Computed values

Ru_Ti at the coherent C54-TiSi2(001)/O-terminated SiO2(0001) (α-quartz) interface, area per solute 0.59 nm², commensurate at 1:1 surface cells, twist angle of 0.1°, in-plane strains of -2.9% and -3.4% in SiO2, lattice axes labelled a < b < c by PBEsol (remark: not checked against measurements; an idealized interface, with no sites tried inside the SiO2) → segregation energy from a substitutional site in bulk TiSi2 (negative if bound) (most stable site) -0.27 eV
Co_Si at the (113) twin boundary in C54 TiSi2, Si-site substitution at a distance of 0.9 Å from the boundary plane, 0.72 nm² per solute atom, lattice parameters ordered a < b < c by r2SCAN (remark: not checked against measurements) → segregation energy from a substitutional site in bulk TiSi2 (negative if bound) -2.51 eV
Mn_Ti at the coincidence-site interface between C54 TiSi2(001) and bcc-Ta(110), 1 solute atom per 1.18 nm², 6:15 surface cell match, 10.7° rotation, Ta strained by 1.6% and 0.2%, a < b < c setting by r2SCAN (remark: not checked against measurements; an idealized interface, with no sites tried inside the Ta) → segregation energy from a substitutional site in bulk TiSi2 (negative if bound) (most stable site) -0.82 eV
P substituting for Si at the coincidence interface of C54 TiSi2(001) with Ta-terminated WC-type TaN(0001), one solute atom per 1.38 nm², matched at 7:19 surface cells, rotated by 4.2°, TaN strained by -1.2% and -1.8%, with a the shortest axis and c the longest by r2SCAN (remark: not checked against measurements; an idealized interface, with no sites tried inside the TaN; the host has moments that may be an artifact) → segregation energy from a substitutional site in bulk TiSi2 (negative if bound) (most stable site) -0.70 eV